DFT results

PBEsol predicts that Pbca HfO2 with 6.25% Sc cation-site substitution, 1.56% compensating O-site vacancies and 1.56% uncompensated O-site vacancies (σ = 0, single SQS configuration, Hf30Sc2O62) (remark: not checked against measurements) has a shortest edge of the pseudocubic cell of 4.991 Å, a middle edge of the pseudocubic cell of 5.045 Å and a longest edge of the pseudocubic cell of 5.210 Å.